Calculated properties

We ran ωB97M-V/SMD//B3LYP-D4 with no outer waters on aqueous [Zn(HPO4)(H2O)5] (octahedral, singlet, ligand bound by 1 phosphoryl O, protonated at phosphoryl O; ligand, in any protonation state: phosphate) and found that its Wiberg bond order from Zn to the ligand's phosphoryl O is 0.16, its lowest Zn–H2O bond order (Wiberg) is 0.10 and its largest Wiberg index between zinc and any aqua ligand is 0.11.